BaCuBSe3(100) in C2/m, monoclinic, 5.1 Å thick film / PBEsol / specific surface energy: 0.35 J m-2
Ru2Ir2Co3 in Cm, monoclinic / r²SCAN / calculated Eg: 0.00 eV
ordered CsYS1.5Te0.5 in P3m1, trigonal / PET-OMAD-S (machine-learned potential) / elastic modulus C44: 22.72 GPa / VRH Poisson's ratio: 0.254 / speed of sound (longitudinal, polycrystalline): 3.924 km s⁻¹ / isotropic aggregate VS: 2.255 km s⁻¹ / θD from the mean sound velocity: 240.2 K
HfTe2 in P63mc, hexagonal, Ta_Hf center, 1 of 8 replaced / LDA (remark: doubtful) / D(E) averaged from about 0.4 eV below to about 0.4 eV above EF: 0.311 states/eV per atom
CsRb2Ag3Bi2 in R-3m, rhombohedral, Zn_Ag center, 1 of 12 replaced / vdW-DF-cx (remark: doubtful: it includes the strain energy of another functional's geometry) / substitution energy E_sub: 0.71 eV
CaPt2Zn in C2/m, monoclinic, neutral H_i center, 36-atom simulation cell / r²SCAN / max. displacement of host atoms: 0.113 Å
α-MoO3 in Pnma, Pd substituting for Mo, 12.5% Pd / r²SCAN+rVV10 / a-axis lattice constant: 13.75 Å / b: 3.692 Å / length of lattice vector c: 3.886 Å / avg. dopant–NN distance (4 neighbors): 1.935 Å / change in average atomic volume: -0.229 %
Sr2NiAuAl4 in Pm / HSE06 / D(E) averaged from about 0.4 eV below to about 0.4 eV above EF: 0.364 states/eV per atom
Ba2Al7Ge in P-4m2, tetragonal, Si_Al center (site 3 of 5), 1 of 28 replaced / r²SCAN+rVV10+SOC / D(E) averaged from about 0.4 eV below to about 0.4 eV above EF: 0.251 states/eV per atom
SrPbSn2O6 in I-42m, tetragonal / r²SCAN / formation energy from the elements: -2.06 eV/atom
Fe2Co in P-3m1, trigonal / r²SCAN / magnetization M: 2.40 μ_B/atom
RuPdAs in F-43m, (110) surface, 6.1 Å film / GAM (remark: doubtful: it includes the strain energy of another functional's geometry) / specific surface energy: 0.96 J m-2
CsBi2Br7 in P-1, triclinic, neutral Br_i center, 40-atom simulation cell / PBE0-1/3 / calculated largest gap near EF: 3.256 eV / calculated energy gap between occupied and unoccupied states: 3.256 eV / total magnetization of the cell: 1 Bohr magnetons / largest atomic spin magnetic moment: 0.511 Bohr magnetons
ordered Ta0.5Nb0.5W0.5Mo0.5, (110)-oriented film, about 9 Å thick, with cobalt in place of the outermost molybdenum / r²SCAN / D(E) averaged from about 0.2 eV below to about 0.2 eV above EF: 0.903 states/eV per atom
KInO2 in P63/mmc, (11-20) surface, 8.3 Å film / HSE06 / electron affinity (EA): 1.72 eV
LaMnIn5 in P4/mmm, tetragonal / r²SCAN / D(E) averaged from about 0.4 eV below to about 0.4 eV above EF: 0.503 states/eV per atom / spin polarization ratio near the Fermi energy: -12.90 % / largest atomic spin magnetic moment: 3.904 Bohr magnetons
ordered MoSe0.5Te1.5 in P2/m, monoclinic, 2D form, layer count 4 / HSE12 / electron affinity (EA): 3.99 eV
MgZrNb2O8 in C2 / AK13 / calculated largest gap near EF: 3.652 eV / calculated energy gap between occupied and unoccupied states: 3.652 eV
Cd2ZnS2Te in P3m1 / PBEsol / bulk elastic modulus: 54 GPa
SnGeN2 in Ima2 / r²SCAN+D3(BJ) / directionally averaged hole effective mass (harmonic mean): 0.560 m0
MgRuAs(10-10) in P-62m, hexagonal, 17.3 Å thick film / PBEsol / specific surface energy: 1.49 J m-2
ordered Ba0.5Sr1.5Si3 in Amm2, orthorhombic / PET-OMat-S (machine-learned potential) (remark: doubtful: the cell and its end members may not have kept one structure) / alloy formation enthalpy from the Cmcm parent compounds Sr2Si3 and Ba2Si3: -1.828 meV atom⁻¹
TlIn3Ga4C6 in Pm / r²SCAN / average distance from Ga to its 3 nearest neighbors: 2.066 Å / average distance from Tl to its 3 nearest neighbors: 2.253 Å
W5Al2C3 in R-3m, rhombohedral, Re_W center (site 3 of 3), 1 of 20 replaced / r²SCAN+rVV10 (remark: doubtful: the cells may differ in a second way, such as a distortion that only some of them made, so their differences needn't come from the stated change) / D(E) averaged from about 0.4 eV below to about 0.4 eV above EF: 0.549 states/eV per atom